DFT results

CH$_2$FCHF$_2$ → CHF$_2$CHF + H (gas phase), parent molecule: 1,1,2-trifluoroethane by CCSD(T)//ωB97X-D3(BJ) (remark: not checked against measurements) => bond dissociation energy D_0 4.31 eV
bare GaN(10$\bar{1}$0) following fluorine adsorption, 18.3 × 10¹⁴ cm⁻² F added, periodic surface cell, 0.99 nm² in area by r²SCAN+rVV10 (remark: a rebuilt layer, which a real surface needn't reach) => highest occupied state of the slab's upper half relative to the vacuum level -7.94 eV, LUMO level of the upper half of the slab relative to vacuum -5.29 eV
cubic Y2O3 (Ia-3), Al on Y's site, on the 8a site with 6 O neighbours at a mean 2.28 Å, in the growth that favours it most, with chemical potentials relative to the elements of -6.86 eV for Al and -8.04 eV for Y by r²SCAN with HSE06 band edges + a polaron self-interaction correction (remark: not checked against measurements) => ΔE$_f$(q = +1) with the Fermi energy at the VBM 0.92 eV
wurtzite AlN doped with 16.7% La on the cation sites, (0001) film, equibiaxial strain 0%, one SQS realization, cell contents Al$_{40}$La$_8$N$_{48}$ by r2SCAN meta-GGA (remark: not checked against measurements) => ε$_⊥$(0) relative to c at fixed strain 11.23, static k value along c at fixed strain 13.20